Calculated properties

CoPdNi2 (110) surface (P4/mmm), 9.1 Å thick film
functional: vdW-DF2
remark: doubtful: it includes the strain energy of another functional's geometry
surface energy σ: 1.37 J/m^2

RhTe6Br3 (R-3c), point defect Se(Te), Se doping level: 8.33%
functional: r²SCAN+D3(BJ)
unit-cell parameter a: 14.75 angstrom
length of lattice vector c: 9.755 angstrom
average distance from the dopant site to its 4 nearest neighbors: 2.747 angstrom
relative variation of the volume per atom: -1.288 %

YRh3B2 (P6/mmm), point defect N(B), 1 in every 12 substituted
functional: GGA-PBEsol
substitutional energy: 2.22 eV

IrNi5CuAu (Immm)
functional: GGA-PBEsol
average distance between Au and its 12 nearest neighbours: 2.561 angstrom

CaGeSeO6 (P312)
functional: MACE-MPA-0 (machine-learned potential)
enthalpy of formation: -1.75 eV per atom

K2PbZrSe4 (P2/m), point defect Cl(Se) (6-fold site), 1 in every 16 substituted
functional: r²SCAN+rVV10
remark: doubtful: it includes the strain energy of another functional's geometry
substitutional energy: -0.57 eV

V2MoO6 (P42/mnm)
functional: HSE
DOS within ~0.4 eV of E_F: 0.441 states/eV per atom

Sc3RuAl2 (P4/mmm), point defect Ni(Ru), 1 in every 4 substituted
functional: vdW-DF-cx
DOS within ~0.4 eV of E_F: 0.466 states/eV per atom